{"formula": "Co4RhTa", "sg": "F-43m", "xc": "BLYP", "remark": "doubtful: it includes the strain energy of another functional's geometry", "ΔEf [eV/atom]": -0.11}